Simulation summary

1. CaLa2Zn3 (P4/mmm): r2SCAN+SOC density of states within about 0.4 eV of the Fermi energy 0.776 states/eV per atom
2. 1T-TaS₂, Ru_Ta, 1 out of 9: r2SCAN+rVV10 density of states within about 0.4 eV of the Fermi energy 0.375 states/eV per atom
3. NbGeC₂ (P3m1, trigonal), Ta_Nb (site 2 of 4), doped with 8.33% tantalum: r²SCAN density of states within about 0.4 eV of the Fermi energy 0.302 states/eV per atom
4. Sc₅Sb₃PSe (Cm, monoclinic): r²SCAN density of states within about 0.4 eV of the Fermi energy 0.282 states/eV per atom, mixing energy relative to Sc₅Sb₄Se and Sc₅P₄Se in the I4/m structure 33.44 meV/atom
5. Ti₃Zr₅N₄ (Pmm2, orthorhombic), neutral Ti_Zr (site 3 of 4), calculated in a cell of 36 atoms: r2SCAN+D3(BJ) density of states within about 0.4 eV of the Fermi energy 0.498 states/eV per atom
6. Sn₂InMg₇ (I4/mmm, tetragonal), neutral v_Sn, calculated in a cell of 30 atoms: r²SCAN density of states within about 0.4 eV of the Fermi energy 0.309 states/eV per atom
7. Zr₇As₄ (P-1, triclinic), neutral v_Zr (site 3 of 8), calculated in a cell of 44 atoms: r²SCAN density of states within about 0.4 eV of the Fermi energy 0.629 states/eV per atom
8. Hf₇C₃ (R-3m, rhombohedral), neutral v_Hf (site 2 of 4), calculated in a cell of 30 atoms: HISS density of states within about 0.4 eV of the Fermi energy 0.449 states/eV per atom
9. α-V₂Cu₃O₈ (P-1, triclinic), Ir_V, 1 out of 4: GGA-PBEsol (remark: doubtful: the moment doesn't fit the electron count, so bands are partly filled on this k-mesh) density of states within about 0.4 eV of the Fermi energy 0.439 states/eV per atom, spin polarisation of the electronic states near the Fermi level -8.37 %, net spin magnetic moment per cell 1.184 μB, largest on-site spin moment 0.475 μB
10. AlGaCa₂ (Cmcm, orthorhombic), In_Al, 1 out of 8: HSE density of states within about 0.4 eV of the Fermi energy 0.464 states/eV per atom
11. Pt₇Sb (Fm-3m, cubic), In_Sb, doped with 25% indium: r²SCAN density of states within about 0.4 eV of the Fermi energy 0.951 states/eV per atom
12. Sc₄AsP₂S (Cmmm, orthorhombic): WC density of states within about 0.4 eV of the Fermi energy 0.255 states/eV per atom
13. Ga₃Pd₂Ca (P6/mmm, hexagonal), Ta_Ca, 1 out of 6: HISS density of states within about 0.4 eV of the Fermi energy 0.292 states/eV per atom
14. BaPtN (P42/mmc): HSE density of states within about 0.4 eV of the Fermi energy 0.239 states/eV per atom
15. RhSc₃ (Pnma, orthorhombic): r2SCAN+D3(BJ) density of states within about 0.4 eV of the Fermi energy 0.900 states/eV per atom
16. YZr3Al8 (R3m): r²SCAN density of states within about 0.4 eV of the Fermi energy 0.363 states/eV per atom
17. Pt₃TaSe₈ (P-3m1, trigonal), neutral v_Se (site 2 of 4), calculated in a cell of 36 atoms: r2SCAN+D3(BJ)-ATM density of states within about 0.4 eV of the Fermi energy 0.299 states/eV per atom
18. SnTaSSe₃ (P3m1, trigonal), Cl_S, 1 out of 4: rev-vdW-DF2 (remark: doubtful: the average over energy may be far from the value at the Fermi level itself, and can even change the other way) density of states within about 0.4 eV of the Fermi energy 0.351 states/eV per atom
19. HfSc₃Mg₂ (P4/mmm, tetragonal), neutral v_Mg, calculated in a cell of 24 atoms: HSE density of states within about 0.4 eV of the Fermi energy 0.803 states/eV per atom
20. CaIn2Bi (P4/mmm), neutral Ca-on-Bi antisite, 32-atom cell: GGA-PBEsol density of states within about 0.4 eV of the Fermi energy 0.455 states/eV per atom
21. Zr₅Sb₃Se (P6₃/mcm, hexagonal), neutral v_Zr (5-fold site), calculated in a cell of 36 atoms: r2SCAN+SOC density of states within about 0.4 eV of the Fermi energy 0.565 states/eV per atom
22. D022 Al₃Ta, Re_Ta, 1 out of 9: DFT-LDA density of states within about 0.4 eV of the Fermi energy 0.257 states/eV per atom
23. Sn₂InCu₂Ag₃ (Pm, monoclinic), Au_Ag (next to 2 Ag, 4 Cu, 2 In and 3 Sn), 1 out of 12: GGA-PBEsol density of states within about 0.4 eV of the Fermi energy 0.316 states/eV per atom
24. RhIrCa₂Ge₄ (Amm2, orthorhombic), Al_Ge (next to 1 Ge, 2 Ir and 1 Rh), 1 out of 16: HSE density of states within about 0.4 eV of the Fermi energy 0.323 states/eV per atom
25. ZnCuNiTi (F-43m, cubic), Cd_Cu, 1 out of 8: r2SCAN+rVV10 density of states within about 0.4 eV of the Fermi energy 0.659 states/eV per atom
26. Au₃Pd₄Ti (I4/mmm, tetragonal), neutral Au_Ti, calculated in a cell of 32 atoms: r²SCAN density of states within about 0.4 eV of the Fermi energy 0.448 states/eV per atom
27. BaMg2Au2 (I4/mmm), neutral Au vacancy, 25-atom cell: r²SCAN density of states within about 0.4 eV of the Fermi energy 0.496 states/eV per atom
28. Al₂Ni₃PdHf₂ (P-4m2, tetragonal), Mn_Ni (site 2 of 3), 1 out of 12: HSE density of states within about 0.4 eV of the Fermi energy 0.433 states/eV per atom
29. Al₄SrBa (F-43m, cubic): HSE density of states within about 0.4 eV of the Fermi energy 0.433 states/eV per atom
30. La2PtZn3Ga4 (P-4m2): HSE density of states within about 0.4 eV of the Fermi energy 0.365 states/eV per atom
31. TaSiC₂ (Cm, monoclinic): HSE density of states within about 0.4 eV of the Fermi energy 0.225 states/eV per atom
32. Ag₄Y₃Ca (P4/mmm, tetragonal), neutral v_Ca, calculated in a cell of 32 atoms: HSE density of states within about 0.4 eV of the Fermi energy 0.636 states/eV per atom